Q: What does SevenNet-0 (machine-learned potential) give for the (0001) facet of MnFe3 (P63/mmc) (7.8 Å film)?
A: The specific surface energy is 1.40 J/m².

Task: estimate the AM05 result for the (11-20) facet of Hf2NbMoC4 (R3m) (8.0 Å film) (remark: doubtful: it includes the strain energy of another functional's geometry).
Answer: specific surface energy 3.36 J/m²

Q: What does DFT-HSE06 give for the (100) facet of BaIn2Te4 (I422) (16.9 Å film)?
A: The specific surface energy is 0.16 J/m².

Q: What does DFT-PBEsol give for the (110) facet of MgPtIn (I4mm) (14.7 Å film)?
A: The specific surface energy is 0.83 J/m².

Q: What does DFT-r2SCAN give for the (11-20) facet of CuIrS2 (R-3m) (10.7 Å film)?
A: The specific surface energy is 1.06 J/m².

Task: estimate the DFT-r2SCAN result for the (110) facet of ZrTi2Fe3 (P4/mmm) (4.2 Å film) (remark: doubtful).
Answer: specific surface energy 1.90 J/m²

Task: estimate the DFT-r2SCAN result for the (110) facet of Fe4Pt4Ni (I4/mmm) (11.4 Å film) (remark: doubtful: it includes the strain energy of another functional's geometry).
Answer: specific surface energy 2.17 J/m²

Q: What does DFT (LDA) give for the (100) facet of TlFeSe2 (C2/m) (15.4 Å film) (remark: not the ground state; doubtful: it includes the strain energy of another functional's geometry)?
A: The specific surface energy is 0.32 J/m².

Q: What does DFT-PBEsol give for the (10-10) facet of Cu5In (P-62m) (15.9 Å film)?
A: The specific surface energy is 1.71 J/m².

Task: estimate the DFT-PBEsol result for the (110) facet of Ba3Pb5 (Cmcm) (14.0 Å film).
Answer: specific surface energy 0.48 J/m²

Task: estimate the PET-OMat-S+D3(BJ) (machine-learned potential) result for the (10-10) facet of wurtzite manganese selenide (3.6 Å film) (remark: not the ground state).
Answer: specific surface energy 0.51 J/m²

Q: What does DFT (LDA) give for the (10-11) surface of MgBe2P2 (P-3m1) (14.0 Å film) (remark: doubtful: it includes the strain energy of another functional's geometry)?
A: The specific surface energy is 0.87 J/m².

Task: estimate the DFT-PBEsol result for the (100) facet of Ni2CuAl (I-4m2) (5.3 Å film).
Answer: specific surface energy 2.23 J/m²

Task: estimate the MACE-MPA-0 (machine-learned potential) result for the (100) facet of ordered Mg0.25Zn0.75O (C2/m) (11.0 Å film).
Answer: specific surface energy 0.58 J/m²

Q: What does DFT-PBEsol give for the (101) facet of Nb2Pt (I4/mcm) (10.0 Å film)?
A: The specific surface energy is 2.63 J/m².

Q: What does rev-vdW-DF2 give for the (100) surface of SrRh2Sn2 (I4/mmm) (8.8 Å film) (remark: doubtful: it includes the strain energy of another functional's geometry)?
A: The specific surface energy is 1.10 J/m².

Q: What does r2SCAN+D3(BJ)+SOC give for the (100) facet of HgP2 (Pna21) (19.6 Å film) (remark: doubtful: it includes the strain energy of another functional's geometry)?
A: The specific surface energy is 0.54 J/m².

Task: estimate the HSEsol+SOC result for the (010) facet of PtAg (Pmmn) (9.4 Å film) (remark: doubtful: it includes the strain energy of another functional's geometry).
Answer: specific surface energy 1.27 J/m²

Task: estimate the DFT-HSE06 result for the (110) surface of TaIrZn2 (F-43m) (10.9 Å film) (remark: doubtful: it includes the strain energy of another functional's geometry).
Answer: specific surface energy 2.05 J/m²

Q: What does HSE12s+SOC give for the (010) surface of Cd2SeTe (Pmc21) (7.7 Å film) (remark: doubtful: it includes the strain energy of another functional's geometry)?
A: The specific surface energy is 0.23 J/m².

Task: estimate the DFT-r2SCAN result for the (001) facet of cadmium selenide (P42/mnm) (4.3 Å film).
Answer: specific surface energy 0.35 J/m²

Q: What does DFT-HSE06 give for the (11-20) surface of Pt2PdGe4 (R-3m) (7.9 Å film) (remark: doubtful: it includes the strain energy of another functional's geometry)?
A: The specific surface energy is 0.98 J/m².

Task: estimate the DFT-r2SCAN result for the (10-10) facet of Sr3PtGa3Ge2 (P-62m) (6.2 Å film).
Answer: specific surface energy 0.88 J/m²

Q: What does SOGGA give for the (311) facet of L12 NbRu3 (Pm-3m) (7.0 Å film) (remark: doubtful: it includes the strain energy of another functional's geometry)?
A: The specific surface energy is 3.29 J/m².